Calculated properties

## BCl3 adsorbed on bare NiSi(010), in the setting Pnma, whose b is the shortest axis, coverage 0.89 per nm², intact
rev-vdW-DF2 results
remark: the thin slab distorts; the surface is metastable, as it has a lower form; at best metastable, as a reacted form is lower in r2SCAN+rVV10
shortest bond from adsorbate Cl to surface Ni: 2.38 Å

## atomic Cl adsorbed on bare Ni(100), coverage 1.04 per nm²
vdW-DF2 results
shortest bond from adsorbate Cl to surface Ni: 2.50 Å

## SiClF$_3$ adsorbed on Ni-terminated δ-Ni$_2$Si(100) (axes b < a < c)
rev-vdW-DF2 results
shortest bond from adsorbate Cl to surface Ni: 2.39 Å
longest F-Si bond length within the adsorbate: 1.58 Å
Si-Cl bond length within the adsorbate: 2.04 Å